Computed values

Within HSE06 hybrid DFT, Sn substituting for Ga (next to 3 As and 1 P) in Ga3Al3P2As4 (Pmm2) (1 in 6) (remark: doubtful: it includes the strain energy of another functional's geometry) is found to have a substitutional energy of 1.95 eV.

A freestanding sheet of CdAt2 (R-3m) (1L nanosheet) was studied in r²SCAN+D3(BJ), where its IP equals 6.05 eV.